Calculated properties

Formula	Symmetry	Case	Method	Remark	Result
monoclinic GaAlS3	No. 9	-	SevenNet-0 (machine-learned potential)	-	E_f -0.85 eV/atom
trigonal PbCoO6At (11-20)	No. 149	5.2 Å film	DFT-r2SCAN	-	theoretical smallest direct gap 0.451 eV
rhombohedral Al6InSb7	No. 160	Ga_In, 1 in 4	PET-OMat-S (machine-learned potential)	-	energy of substitution -0.21 eV
orthorhombic AlIn3Sc2N6	No. 25	Sc_In^{0} (site 3 of 3), 48-atom cell	DFT-HSE06	-	theoretical largest eigenvalue gap in the neighborhood of the Fermi level 2.202 eV; theoretical E_LUMO − E_HOMO 2.202 eV
tetragonal Ga4Ni3PdLa2	No. 115	Ni_La^{0}, 30-atom cell, from the pure elements	DFT-PBEsol	-	energy of formation 3.67 eV
In3Ga4As2Sb5	P1	S substituting for As (next to 3 Ga and 1 In), 1 in 4	PET-OMat-S (machine-learned potential)	-	energy of substitution -0.13 eV
monoclinic Al12Nb3Ta	No. 10	Ga_Al (site 1 of 6), 1 in 24	optB86b-vdW	doubtful: it includes the strain energy of another functional's geometry	energy of substitution 0.06 eV
orthorhombic Li2Na2Cs4TeSe3	No. 42	-	DFT-PBEsol	-	low-frequency dielectric constant 11.3
Ca3CuN2S	P4/mmm	-	DFT-PBEsol	-	net magnetic moment μ 0.04 μB per atom
tetragonal AuSr2	No. 140	N_i^{0}, 24-atom cell, Au-rich	DFT-HSE06	doubtful: it includes the strain energy of another functional's geometry	energy of formation -0.91 eV
RuAsSe	P21	C substituting for As (site 1 of 2), 1 in 12	DFT-PBEsol	doubtful	M_tot per cell 0.314 Bohr magnetons; highest spin magnetic moment among all atomic sites 0.069 Bohr magnetons
tetragonal Ni5Fe4Mn	No. 83	-	DFT-HSE06	-	DOS near EF (about ±0.2 eV) 0.368 states/eV per atom; spin polarization near EF -49.64 %; highest spin magnetic moment among all atomic sites 3.919 Bohr magnetons
Ta5W3	P4/mmm	-	DFT-r2SCAN	-	DOS near EF (about ±0.2 eV) 0.867 states/eV per atom
rhombohedral Al4NiIrRu2	No. 166	Ir_Al^{0} (8-fold site), 32-atom cell	DFT-PBEsol	-	DOS near EF (about ±0.4 eV) 0.365 states/eV per atom
trigonal Al2NbZr3C2	No. 156	-	DFT-PBEsol	-	compression modulus 144 GPa
cubic SnRuVTi (110)	No. 216	11.1 Å film	DFT-r2SCAN	-	electron work function 4.34 eV